Simulation summary

V6Ga2C [I4/mmm]; r2SCAN; c 6.943 Å; density ρ 6.610 g/cc; average nearest-neighbour interatomic distance 2.156 Å; d_min(C–first shell) 1.971 Å; longest center-to-vertex distance in the C coordination polyhedron 2.036 Å
MnZn2InN [P4/mmm]; PBEsol (remark: doubtful); c 3.964 Å
Hf₂Ir₂CoNiAl₂ [P-4m2, #115], +2% [100] uniaxial strain; r2SCAN; c 6.122 Å; density ρ 12.72 g/cc; average nearest-neighbour interatomic distance 2.662 Å; d_min(Ni–first shell) 2.663 Å; longest center-to-vertex distance in the Ni coordination polyhedron 2.724 Å; average lateral strain -0.622 %
laitakarite (Bi₄Se₃) [R-3m, #166], biaxial ε_∥ = +1%, (10-10) plane; r²SCAN+D3(BJ); c 41.18 Å; density ρ 8.212 g/cc; average nearest-neighbour interatomic distance 2.943 Å; d_min(Bi–first shell) 2.878 Å; longest center-to-vertex distance in the Bi coordination polyhedron 3.092 Å; perpendicular strain ε_⊥ along the (10-10) normal -0.806 % [experiment: unstrained Bi4Se3 (R-3m): a = 4.27, c = 39.9 Å (single crystal)]